Calculated properties

Nb3Co in Pm-3n, No. 223; r²SCAN; shear modulus: 82 GPa; Young's modulus: 216 GPa